Pt8Cu (space group #139), in the Rh8Cu lattice by PET-OMat-S (machine-learned potential) => VRH shear modulus G 95.71 GPa, Young's modulus (Voigt–Reuss–Hill average) 264.5 GPa, elastic stiffness coefficient c11 532.6 GPa, elastic stiffness coefficient c12 253.3 GPa, elastic stiffness coefficient c13 333.6 GPa, elastic stiffness coefficient c33 444.6 GPa
Nb2MoWPt2Al10 (space group #42), external pressure of 5 GPa by PBEsol => volume 15 Å^3/atom
TaNiAgAl (space group F-43m) by HSE12 => volume 15 Å^3/atom
CsLi2I3 (space group #115) by PBEsol => formation energy per atom -1.5 eV atom⁻¹
CrMn2I6 (space group C2/m) by HSE06 => computed energy band gap 1.6 eV
Zr3IrCoNiAl3 (space group #174), (0001) biaxial strain, ε = +3.6% by MS0 => computed energy band gap 0.0 eV
cubic K2SnCl6 (space group Fm-3m) by PBEsol => computed direct band gap 2.362 eV
Co2Ag3Cu3 (space group Amm2), +3% shear strain between [010] and [001] by r2SCAN => computed energy band gap 0.0 eV
AgNi (space group #123) by SevenNet-l3i5 (machine-learned potential) => incompressibility 133 GPa
C52H32N6 (space group P-1), at 0.5 GPa by DD-RSH-CAM => computed energy band gap 3.6 eV
Rh3Ag2 (space group #166) by SevenNet-l3i5 (machine-learned potential) (remark: without LO-TO splitting) => highest Γ-point phonon frequency 235 1/cm
Hg2Zn5Se7 (space group I-4m2) by PBEsol => formation energy per atom -0.5 eV atom⁻¹